Calculated properties

alpha-quartz SiO2 in P3_221, trigonal, interstitial H atom neighboring C replacing Si, net spin moment: 0 μB for charge +1, 1 μB for charge 0, metastable defect configuration for charge 0 by r²SCAN (remark: one charge is never the lowest (negative U); one vibration describes it poorly; such barriers missed their lab check, and real ones can be far lower) → Eb (Marcus), electron capture, q = +1 0.00 eV, classical hole-capture energy barrier from the crossing of the configuration-coordinate curves, initial charge 0 0.54 eV, Marcus barrier for hole capture in charge state 0 0.40 eV
Si(100)-(2×1) passivated with one Br per dimer atom (two per dimer), etch step (*Si)2SiBr2 + F(g) → (*Si)SiBr2F + *Si• (F• breaking the Si-Si back bond; once the site has reacted with 1 Br2), 1.18 nm^2 surface supercell by RPBE//r2SCAN+rVV10 (remark: not checked against measurements; includes the strain of a crowded layer; one ligand starts as a bridge to another atom; other bonds change too) → E_rxn at the lowest-energy site found, separated reactants → product -4.25 eV
SiOCN (amorphous, 11 at% H, model formula Si40O40N18C10H14), reaction Si-N + HBr → Si-Br + H-N of one molecule with one Si-N bond, at one 1.69 Å bond picked for a low transition state, with the attacked Si bonded to 2 O and 2 N, and the leaving N to 1 H and 2 Si at angles of 117° and 135° to the bond, in the product by r2SCAN+rVV10 (remark: the glass is a bond-switching model; the attacked bond doesn't fully break) → QTAIM charge of the attacked Si center 3.09 e, leaving N Bader charge -1.64 e, Bader effective charge of the Br atom originating from the molecule -0.70 e, partial charge (Bader) on the transferred H 0.42 e
adsorption structure of NH2 on bare, non-hydroxylated β-Si3N4(10-10), adsorbed without dissociation, 0.76/nm² by r2SCAN+rVV10 (remark: a bond of the surface opens) → slab deformation energy 1.02 eV, E_def(adsorbate) 0.08 eV, interaction energy of the strained adsorbate and surface in the distortion/interaction analysis -5.85 eV, nonlocal dispersion component of E_ads -0.06 eV, ΔZPE_ads 0.18 eV, largest harmonic wavenumber of the adsorbed species 3684 cm^-1